DFT results

optB88-vdW//rev-vdW-DF2 predicts that Ir(C2H4)(acac) adsorbed on Ir(211) (acac: acetylacetonate) (remark: the same calculation in rev-vdW-DF2 missed its lab check) has a formation energy (against Ir(s), CH4(g), H2O(g) and H2(g)) of 4.44 eV.

RPBE//rev-vdW-DF2 gives CH$_2$CCH_ads on molybdenum (321) (remark: the same calculation in rev-vdW-DF2 missed its lab check) a formation energy (against CH4(g) and H2(g)) of 2.86 eV.

HSE06 (relaxed in HSE06) predicts that F_O in low-density a-InGaZnO$_4$ (5.24 g/cm³) (at an O site with original bond lengths of 1.81 and 1.86 Å (Ga–O) and 2.00 Å (Zn–O), E$_F$ at the CBM, relative to ½F$_2$ and ½O$_2$) (remark: a learned potential made the glass; not checked against measurements; one site in one model) has a formation energy (charge +1) of -0.96 eV and a formation energy (charge -1) of 0.10 eV.

optB88-vdW//rev-vdW-DF2 gives the Ru(10$\bar{1}$5) surface with adsorbed Ru(acac)2 (acac: acetylacetonate) (remark: the same calculation in rev-vdW-DF2 missed its lab check) a formation energy (against Ru(s), CH4(g), H2O(g) and H2(g)) of 6.58 eV.